Calculated properties

## amorphous HfO2 film surface with an areal OH density of 6.7/nm², reaction O-H* + InMe3 → O-InMe2* + CH4 (InMe3 = trimethylindium) at a full inhibitor layer of (dimethylamino)trimethylsilane (bound by SiMe3(NMe2) + H* → SiC3H9* + C2H7N; 2.5 per nm²), less one molecule per cell,, 1.19 nm² supercell, gas pressure 10 Pa
transition-state theory on optB88-vdW//r2SCAN+rVV10 results
remark: not checked against measurements; one patch of a glass that a learned potential made; with estimated vibrations
Arrhenius Ea of the reaction from the adsorbed state at 250 °C: 0.82 eV
lg(k/s⁻¹) for the reaction starting from the adsorbed state, 250 °C: 5.3
base-10 logarithm of the reverse rate coefficient in s⁻¹ at 250 °C: 3.0
decadic logarithm of the reaction probability per incident molecule at 250 °C: -3.2

## pristine (100) surface of TiN, reaction MoCl5 → MoCl4* + Cl* at a full inhibitor layer of octylphosphonic acid (bound by OctPO3H2 → PC8H18O3* + ½ H2; 5.0 per nm²), less one molecule per cell,, 1.78 nm² supercell, gas pressure 10 Pa
transition-state theory on r2SCAN+rVV10 results
remark: not checked against measurements; an unconfirmed saddle; each molecule is taken to wait as the bound ion; the adsorbed precursor is ionized, so this holds only at about one per cell; with estimated vibrations
Arrhenius Ea of the reaction from the adsorbed state at 400 °C: 0.31 eV
log10(A / s⁻¹) for the reaction from the adsorbed state at 400 °C: 10.8
lg(k/s⁻¹) for the reaction starting from the adsorbed state, 400 °C: 8.5
log10 of forward reaction events per site per second at 400 °C, disregarding the reverse reaction: 4.1

## surface-methylated a-SiO2 mimicking SiOCH (per nm²: 2.8 Si-CH3, 1.4 OH) with O-WCl4* grafted by reaction of WCl5 at O-H* (byproduct HCl), reaction WCl4* + H2 → WHCl3* + HCl, 1.45 nm² supercell, gas pressure 10 Pa
transition-state theory on r2SCAN+rVV10 results
remark: not checked against measurements; one patch of a glass that a learned potential made; the reference surface relaxed to a lower form; the slab may have a lower form
Arrhenius Ea of the reaction from the adsorbed state at 250 °C: 0.91 eV
log10(A / s⁻¹) for the reaction from the adsorbed state at 250 °C: 9.0
lg(k/s⁻¹) for the reaction starting from the adsorbed state, 250 °C: 0.3
base-10 logarithm of the reverse rate coefficient in s⁻¹ at 250 °C: 9.7
Arrhenius activation energy of the gaseous product's desorption step, 250 °C: 0.28 eV
log10(A_des / s⁻¹) for the gaseous product at 250 °C: 14.7

## W (110), bare, reaction MoOCl4 → MoOCl3* + Cl* at a full inhibitor layer of butanethiol (bound by BuSH → C4H9S* + ½ H2; 6.1 per nm²), less one molecule per cell,, 1.48 nm² supercell, gas pressure 10 Pa
transition-state theory on rev-vdW-DF2//r2SCAN+rVV10 results
remark: not checked against measurements; from a constrained structure, not a true saddle; other bonds change too; the inhibitors move aside, over an unknown barrier; the reference layer relaxed to a lower form; with estimated vibrations
Arrhenius Ea of the reaction from the adsorbed state at 400 °C: 0.14 eV
lg(k/s⁻¹) for the reaction starting from the adsorbed state, 400 °C: 12.2
base-10 logarithm of the reverse rate coefficient in s⁻¹ at 400 °C: 8.5
log10 of forward reaction events per site per second at 400 °C, disregarding the reverse reaction: 4.1

## Ru (0001), bare, reaction TiCl4 → TiCl4* (between the inhibitors) at a full inhibitor layer of bis(dimethylamino)dimethylsilane (bound by SiMe2(NMe2)2 → SiC6H17N2* + ½ H2; 1.9 per nm²), 1.57 nm² supercell, gas pressure 10 Pa
transition-state theory on rev-vdW-DF2//r2SCAN+rVV10 results
remark: not checked against measurements; from a constrained structure, not a true saddle; the adsorbed precursor is ionized, so this holds only at about one per cell; the inhibitors move aside, over an unknown barrier; the top may be a constrained point on the way into the layer; with estimated vibrations
Arrhenius Ea of the reaction from the adsorbed state at 250 °C: 0.37 eV
lg(k/s⁻¹) for the reaction starting from the adsorbed state, 250 °C: 8.6